amorphous In-Ga-O with In:Ga = 1:1, O atom (bonded to 2 In and 1 Ga at 1.88 to 2.09 Å), quenched, defect-free, sample ID 1 | LAK on r2SCAN geometries (remark: such values missed their lab check; a learned potential made the glass; the sign means little, as η is near 1) | C_Q (e²qQ/h) of ¹⁷O: 4.52 MHz
aluminum (space group #225), interstitial H-H pair, 108-atom host supercell | PBEsol on rescaled r2SCAN geometries (remark: not checked against measurements; takes r2SCAN's k-mesh correction, which is too large for this functional) | binding energy Eb in the most energetically favorable arrangement identified (positive values indicate attraction): 0.066 eV
α-quartz germanium oxide (space group #152), Mo at an interstitial site (Mo_{i}) | r2SCAN with HSE06 band edges (remark: a lower state may be missing; less sure for a partly filled d or f shell; an unsure finite-size correction; the host's gap may be too narrow) | (4+/5+) level relative to the valence band maximum: 1.18 eV | (4+/5+) level's depth below the conduction band minimum: 4.31 eV | (3+/4+) level relative to the valence band maximum: 1.54 eV | (3+/4+) level's depth below the conduction band minimum: 3.94 eV | (2+/3+) level relative to the valence band maximum: 2.95 eV | (2+/3+) level's depth below the conduction band minimum: 2.53 eV
low-density a-InGaZnO4 model with ρ = 5.53 g·cm⁻³, Zn atom (bonded to 4 O at 1.91 to 1.98 Å), quenched, defect-free, sample ID 6 | LAK on r2SCAN geometries (remark: such values missed their lab check; a learned potential made the glass; the sign means little, as η is near 1) | C_Q(⁶⁷Zn): 13.1 MHz
HfF4 (100), reaction Hf(NMe2)3* + F* → Hf vacancy + HfF(NMe2)3(g) at a top Hf atom (originally bonded to 6 F), surface unit cell of 1.52 nm² | HSE06-D3(BJ)//r2SCAN+rVV10 (remark: not checked against measurements; a state may be metastable) | E_des of the etch product: 2.79 eV
amorphous In-Zn-O with In:Zn = 1:3, Zn atom (bonded to 4 O; 2.69 Å from the defect) at an O vacancy holding two H (charge 0; as two H on metals; the missing O was bonded to 1 In and 3 Zn; nearest metals Zn at 1.9 Å, Zn at 2.1 Å, Zn at 2.2 Å, In at 2.3 Å and Zn at 3.0 Å) | r²SCAN (remark: not checked against measurements; a learned potential made the glass; with the core hole its sign may differ) | initial-state chemical shift of the Zn 1s binding energy from its mean in the defect-free film: -0.23 eV | Zn 1s binding energy shift in the initial-state approximation, relative to the same atom without the defect: -0.01 eV
Si-Ge bond oxidation by H2O2 + HF in water (SiGe, cluster model Si(GeH3)(OH)2-GeH3), microsolvated by 3 additional waters, 1 M etchant with its components preassociated, oxidation via a stepwise route | r2SCAN-D4/SMD//B3LYP-D4 (remark: this method missed its lab check; the change with temperature is unreliable; ωB97M-V's barriers for Ge and SiGe are far above those from measured etch rates) | log₁₀(k_TST/s⁻¹) per bond (80 °C, [preassociated etchant] = 1 M): 1.1
*SiCl3F → *SiCl2F + *Cl on Mo3Si(110) (Si-terminated) | rev-vdW-DF2 (remark: this method missed its lab check; DFT didn't follow the whole path) | transition-state energy relative to the adsorbed reactant: 0.21 eV | ETS − E(gas-phase reactant): -0.20 eV
gas-phase reaction MoF6 + H2 → MoHF5 + HF | transition-state theory on ωB97M(2)//PBE0-D3(BJ) (remark: not checked against measurements) | log10(k′/s⁻¹), with k′ the pseudo-first-order rate constant at 100 Pa co-reactant and 200 °C: -14.8 | log10(k′/s⁻¹), with k′ the pseudo-first-order rate constant at 100 Pa co-reactant and 300 °C: -11.4 | log10(k′/s⁻¹), with k′ the pseudo-first-order rate constant at 100 Pa co-reactant and 400 °C: -9.0
adsorbed C2H4 on bare Ta(110), intact molecule, surface coverage 0.81 nm^-2 | RPBE (remark: at best metastable, as a reacted form is lower in r2SCAN+rVV10) | shortest bond length between an C atom of the adsorbate and an Ta atom of the surface: 2.29 Å
SiF* + H* → HF* + Si* on Ir(111) | r2SCAN+rVV10//rev-vdW-DF2 (remark: the same calculation in rev-vdW-DF2 missed its lab check) | transition-state energy relative to the separately adsorbed reactants: 2.57 eV
hexagonal lanthanum(III) oxide (space group #164), Mg at an interstitial site (Mg_{i}), μi = μi(pure element) for every species | HSE06 (remark: a lower state may be missing; not checked against measurements) | formation energy with the Fermi level at midgap: 0.51 eV | stable charge state q at midgap EF: 2 e | charge-state +2 formation energy (EF at the VB maximum): -4.76 eV
SnO2 (P42/mnm) with a substitutional tungsten concentration of 1.7×10²¹ cm⁻³ (6.25% of the tin positions), neutral dopants arranged periodically, fixed undoped r2SCAN cell, without spin-orbit interaction | r²SCAN (remark: not checked against measurements; dopant states pin the Fermi level, so the carrier count is an estimate) | Fermi level relative to the conduction band minimum in the rigid-band model of the undoped host with the same number of electrons: 1.149 eV | DOS(EF) of the pristine host under equivalent rigid-band electron doping: 1.5e+21 per eV per cm³
Mo(CH3NCH2) adspecies on the Si termination of Mo5Si3(110) | rev-vdW-DF2 | q_ads (Bader): -0.41 e | ΔΦ_ads at an area of 1.01 nm² per adsorbate: -0.67 eV | upper end of the adsorbate's harmonic vibrational spectrum: 3004 cm^-1
Nd-doped m-ZrO2 (P21/c), 6.25 cat% Nd, with 1.56% compensating O vacancies, in-plane lattice fixed to the polar phase's (001) plane at +2% biaxial strain, most stable orientation of this phase, one Zr30Nd2O63 special quasirandom structure | r²SCAN (remark: not checked against measurements) | min(apc, bpc, cpc): 5.195 Å | middle pseudocubic lattice parameter: 5.198 Å | length of the longest pseudocubic cell edge: 5.417 Å
vaporization of 1/2 Mn2(CO)10(s) as MnC5O5(g), molecular crystal, sp. gr. C2/c, Z(primitive) = 2 | PBE0-D4//rev-vdW-DF2 (remark: the same calculation in rev-vdW-DF2 missed its lab check on differences between like compounds) | electronic sublimation energy (no vibrational corrections): 125.6 kJ mol⁻¹ | enthalpy change on sublimation at 298 K: 119.1 kJ mol⁻¹
amorphous Al2O3 on (-201) β-Ga2O3, O atom (bonded to 2 Al at 1.77 to 1.78 Å and 1 Ga at 1.91 Å; 1.2 Å into the amorphous Al2O3 from the interface) in a stack | PBEsol ΔSCF on HSE06 geometries (remark: atoms' shifts narrowly missed their lab check; one small model of the interface; the glass has partly ordered; includes this model's interface dipole) | O 1s core-level shift relative to the mean binding energy inside the β-Ga2O3: 0.46 eV | initial-state part of the O 1s shift (relative to the mean line inside the β-Ga2O3): -0.34 eV | final-state (screening) part of the O 1s shift (relative to the mean line inside the β-Ga2O3): 0.80 eV
model structure 3 for the SiO2-on-Si(001) system, Si atom (bonded to 1 H at 1.47 Å, 2 O at 1.62 to 1.76 Å and 1 Si at 2.31 Å; bonded to the added H; 0.2 Å into the Si from the interface) at interstitial H (charge +1; 0.5 Å into the amorphous SiO2 from the interface) in a stack | r2SCAN ΔSCF on HSE06 geometries (remark: atoms' shifts narrowly missed their lab check; one small model of the interface; includes a wider rearrangement of the stack; the frozen core made Si's shifts 12% too large in test molecules) | Si 2p binding energy shift with respect to the same atom without the defect: 0.60 eV
aqueous conversion of [In(C2H7NO)(H2O)4]³⁺ (octahedral, singlet, ligand bound by 1 alcohol OH and 1 amine N, protonated at coordinated alcohol O) to [In(C2H7NO)(H2O)5]³⁺ (octahedral, singlet, ligand bound by 1 amine N, protonated at alcohol O), balanced by liquid water; ligand, in any protonation state: ethanolamine | PBE0-D3(BJ)/SMD//B3LYP-D4 with no outer waters (remark: not checked against measurements) | change in standard Gibbs free energy at 25 °C: 11.0 kJ mol⁻¹
2H-MoSe2 (P63/mmc) with V on 3.12% of the Mo sites (5.0×10²⁰ cm⁻³), bulk layered crystal, periodic array of neutral dopants, at the undoped r2SCAN+rVV10 lattice, no spin-orbit coupling | r2SCAN on r2SCAN+rVV10 geometries (remark: not checked against measurements) | ratio of free-hole concentration to dopant concentration: 1
free pair of neutral hydrogen and fluorine atoms, unrestricted formalism, lowest electronic state obtained | scalar-relativistic r2SCAN | net number of unpaired electrons at 0.25 Å: 0.00 | net number of unpaired electrons at 0.3 Å: 0.00 | net number of unpaired electrons at 0.35 Å: 0.00 | net number of unpaired electrons at 0.4 Å: 0.00 | net number of unpaired electrons at 0.45 Å: 0.00 | net number of unpaired electrons at 0.5 Å: 0.00
α-silicon nitride (space group #159), N-site Se (Se_{N}), at the 6c position, 3 × Si at ⟨d⟩ = 1.73 Å | r²SCAN | net atomic charge of Se from Bader analysis, defect charge state +1: -1.45 e | net atomic charge of Se from Bader analysis, defect charge state -1: -1.41 e | net atomic charge of Se from Bader analysis, defect charge state -2: -1.21 e | net atomic charge of Se from Bader analysis, defect charge state -3: -1.14 e
polar orthorhombic (Pca21) ZrO2 with Ga on 12.5% of the cation sites and F on 6.25% of the anion sites, stress-free, one quasi-random Zr28Ga4O60F4 cell | GGA-PBEsol | average low-frequency dielectric constant at constant strain: 30.3 | static dielectric constant along the long a axis at fixed strain: 21.9 | static dielectric constant along b at fixed strain: 27.7 | static k value along the polar c axis at fixed strain: 41.3
orthorhombic Pca2₁ HfO2, lattice-matched to the polar phase's (011) plane under -2% biaxial strain, in its own preferred orientation by energy | HSE06 on r2SCAN+rVV10 geometries (remark: not checked against measurements) | calculated E_gap: 6.14 eV
cubic boron nitride, N-site Cl (Cl_{N}), 1 × 10²⁰ cm⁻³ defects in the +1 charge state, 1 unpaired electron each, excluding scattering by free carriers | HSE06 (partly with r2SCAN force constants) + T-matrix and Boltzmann transport (remark: the same calculation in r2SCAN missed its lab check on dopants that give free carriers; the defect's scattering is probably a little low; leaves out scattering by the defect's spin or reorientation) | mean phonon-defect scattering rate at 3 THz (force-constant perturbation only): 0.069 ns⁻¹ | mean phonon-defect scattering rate at 4 THz (force-constant perturbation only): 0.23 ns⁻¹ | mean phonon-defect scattering rate at 6 THz (force-constant perturbation only): 1.3 ns⁻¹ | mean phonon-defect scattering rate at 8 THz (force-constant perturbation only): 4.9 ns⁻¹ | mean phonon-defect scattering rate at 12 THz (force-constant perturbation only): 39 ns⁻¹ | mean phonon-defect scattering rate at 16 THz (force-constant perturbation only): 130 ns⁻¹
La on Al's site in a stack of amorphous Al2O3 between TiN(001) electrodes with 5.2 more O per nm², 3.6 Å from the electrode's outer plane at interface 1, in the amorphous Al2O3, at a site bonded to 1 N + 5 O, 8.6×10¹³ per cm² | HSE06 (remark: one site in one model; the defect moves or rebonds away from this site; includes a wider rearrangement of the stack; a hybrid's energy for a metal is a doubtful reference; not checked against measurements) | formation energy at the electrode's Fermi level (against double hcp La and fcc Al): -2.20 eV
MoHO2F_ads on molybdenum (110) | rev-vdW-DF2 (remark: this method missed its lab check) | reaction energy to form it from solid molybdenum and gaseous HF, H2O and H2: -3.95 eV
amorphous In-Ga-Zn oxide (In:Ga:Zn = 2:2:1), Ga atom (bonded to 4 O; 3.80 Å from the defect) at interstitial H (charge +1; as a hydroxyl; nearest metals In at 2.6 Å, In at 2.8 Å, In at 2.9 Å, In at 3.0 Å and Ga at 3.1 Å) | r²SCAN (remark: such values missed their lab check; a learned potential made the glass) | C_Q(⁷¹Ga): 19.0 MHz | electric field gradient asymmetry parameter: 0.44
polar Pca2₁ phase of HfO2 with 3.12 cat.% In and 3.12 cat.% Nb, no applied stress, random alloy modelled by one Hf30InNbO64 SQS, single-domain, axis convention: 1 the longest axis, 3 parallel to P on the fluorite-referenced branch | r2SCAN+rVV10 | clamped-ion piezoelectric coefficient e33: 0.62 C/m² | e33^int: -2.03 C/m² | clamped-ion elastic constant C33: 452 GPa
Σ15 (5-12)[11-2] symmetric tilt grain boundary in rock-salt TiN | r²SCAN | nearest-neighbour N–N spacing (minimum): 2.81 Å | minimum N-Ti distance: 1.85 Å | nearest-neighbour Ti–Ti spacing (minimum): 2.77 Å
dissociative ionization of gaseous C2F3Cl into CFClCF + F⁺ + 2 e⁻ by electron impact, parent molecule: chlorotrifluoroethylene | r2SCAN-D4//ωB97X-D3(BJ) | thermochemical onset at 0 K: 22.82 eV
α-quartz silicon dioxide, Si-site As paired with the O self-interstitial (As_{Si}–O_{i}), ground-state configuration in each charge state | r²SCAN (remark: not checked against measurements) | relaxation volume ΔV_rel of the -1 charge state, Fermi energy at the valence band edge: 31.0 Å^3 | defect relaxation volume in charge state -1 at EF = E_CBM: 16.1 Å^3 | dΔE_f/dε for (001) in-plane biaxial strain (positive in tension), q = -1, εF = 0 at the VBM: -191 meV/% | strain derivative of the defect formation energy for uniaxial stress along [100] (tensile strain positive), charge state -1, EF at the VBM, minimum over defect orientations: -109 meV/% | upper limit over orientations of the formation energy vs. tensile strain slope, uniaxial stress along [100], charge -1, Fermi energy at the valence band edge: -61 meV/%